DFT-PBEsol run on L12 Pt3Mg, neutral vacancy on the Mg sublattice, 32-atom cell, Pt-rich growth conditions finished: defect formation energy = 1.06 eV
r²SCAN+D3(BJ)-ATM run on InNb15 [Pm-3m, No. 221], neutral antisite In on the Nb sublattice (site 3 of 4), 32-atom cell, Nb-rich growth conditions finished: defect formation energy = 0.41 eV
DFT-r2SCAN run on Ag3Cu2Al3 [P3m1], neutral Al-on-Cu antisite (next to 3 Ag and 9 Cu), 32-atom cell, from the pure elements finished: defect formation energy = -0.80 eV
PET-OMAD-S (machine-learned potential) run on Al3NP2 [P63mc, No. 186], neutral antisite Al on the P sublattice (site 1 of 2), 48-atom supercell, elemental reference states finished: defect formation energy = 3.66 eV
PET-OMAD-S (machine-learned potential) run on Ga7CuBa2 [P4mm, No. 99], neutral Ba self-interstitial, 30-atom supercell, elemental reference states finished: defect formation energy = 3.59 eV
PET-OMAD-S (machine-learned potential) run on V2W2S5Te3 [Pm, No. 6], neutral vacancy on the W sublattice (4-fold site), 24-atom supercell, elemental reference states (remark: doubtful: it includes the strain energy of another functional's geometry) finished: defect formation energy = 3.84 eV
r²SCAN+SOC run on Ta2W2MoRu5 [P2/m], neutral Ru vacancy (next to 2 Mo, 5 Ru, 2 Ta and 4 W), 30-atom cell, from the pure elements (remark: doubtful: it includes the strain energy of another functional's geometry) finished: defect formation energy = 2.48 eV
DFT-HSE06 run on Cd3Mg2Se2Te3 [Cm, No. 8], neutral vacancy on the Mg sublattice (next to 3 Se and 1 Te), 30-atom supercell, elemental reference states (remark: doubtful: it includes the strain energy of another functional's geometry) finished: defect formation energy = 5.20 eV
r²SCAN+SOC run on CuIn2Bi2 [C2/c], neutral In-on-Bi antisite, 30-atom cell, from the pure elements (remark: doubtful: it includes the strain energy of another functional's geometry) finished: defect formation energy = -0.30 eV
DFT-HSE06 run on Ag2SrBa2 [P4/mbm, No. 127], neutral antisite Sr on the Ba sublattice, 30-atom supercell, elemental reference states (remark: doubtful: it includes the strain energy of another functional's geometry) finished: defect formation energy = -0.02 eV
AM05 run on SnCu2Au2 [P4/mbm, No. 127], neutral vacancy on the Sn sublattice, 30-atom supercell, elemental reference states (remark: doubtful: it includes the strain energy of another functional's geometry) finished: defect formation energy = 1.99 eV
PET-OMat-S (machine-learned potential) run on CuNiCo [P4mm, No. 99], neutral antisite Co on the Ni sublattice (next to 4 Cu and 8 Ni), 54-atom supercell, elemental reference states finished: defect formation energy = 0.23 eV
SevenNet-l3i5 (machine-learned potential) run on Bi3Mg3Ca [R-3, No. 148], neutral vacancy on the Mg sublattice, 28-atom supercell, elemental reference states finished: defect formation energy = 1.87 eV
rVV10 run on VMoW2Se8 [Pmm2, No. 25], neutral vacancy on the Se sublattice (site 4 of 4), 24-atom supercell, elemental reference states finished: defect formation energy = 2.33 eV
vdW-DF-cx run on BiLuSr2O6 [C2/m, No. 12], neutral antisite Lu on the Sr sublattice, 30-atom supercell, elemental reference states (remark: doubtful: it includes the strain energy of another functional's geometry) finished: defect formation energy = -1.35 eV
r²SCAN+SOC run on ordered ZnS0.5Te0.5 [Cm, No. 8], neutral vacancy on the S sublattice (site 1 of 3), 36-atom supercell, elemental reference states (remark: doubtful: it includes the strain energy of another functional's geometry) finished: defect formation energy = 3.96 eV
PET-OMat-S (machine-learned potential) run on Mg2MnAu9 [P4/mmm], neutral Au vacancy (site 2 of 4), 24-atom cell, from the pure elements finished: defect formation energy = 0.69 eV
DFT-r2SCAN run on Cu6MnWSe8 [P-4m2], neutral Se-on-Cu antisite (site 2 of 3), 32-atom cell, from the pure elements finished: defect formation energy = 1.75 eV
DFT-PBEsol run on AlFeRuMn [R3m, No. 160], neutral antisite Mn on the Al sublattice, 32-atom supercell, elemental reference states finished: defect formation energy = 1.94 eV
DFT-HSE06 run on Ni2Rh3 [I4/mmm, No. 139], neutral vacancy on the Ni sublattice, 25-atom cell, Ni-rich growth conditions (remark: doubtful: it includes the strain energy of another functional's geometry) finished: defect formation energy = 1.54 eV
DFT-PBEsol run on Ir5La2B4 [Fmmm, No. 69], neutral vacancy on the Ir sublattice (site 1 of 3), 33-atom supercell, elemental reference states finished: defect formation energy = 3.68 eV
r²SCAN+D4 run on ordered InP0.4Sb0.6 [Cm, No. 8], neutral antisite Sb on the In sublattice (site 3 of 5), 40-atom supercell, elemental reference states finished: defect formation energy = 1.66 eV
DFT-r2SCAN run on In2Ni6C [P4/mmm, No. 123], neutral interstitial N atom, 36-atom supercell, elemental reference states (remark: doubtful: the cell's symmetry or starting geometry may have kept it from a lower structure) finished: defect formation energy = 2.04 eV
DFT-PBEsol run on Ir2PtCuAl8 [P422], neutral Ir vacancy (next to 8 Al and 2 Cu), 24-atom cell, from the pure elements finished: defect formation energy = 2.66 eV